DFT results

r2SCAN+U run on BaMg₃₀MnO₃₂ (space group P4/mmm) finished: m(Mn) = 4.19 μ_B